* hexagonal Mg₇Li (P6̄m2), under +0.5% of biaxial strain in the (0001) plane: r2SCAN average DOS within approximately ±0.4 eV of the Fermi level 0.347 states/eV per atom
* CoNiSi2 (Pmn21), (100) surface, 4.8 Å film: PBE work function φ 4.80 eV
* Ge2SSe (Pmc21), sheet, 3 layers: HSE06@PBE (remark: doubtful) electron affinity (EA) 3.25 eV
* trigonal InBPAs (P3m1): PBEsol lattice parameter along the a axis 3.711 Å, lattice constant c 6.394 Å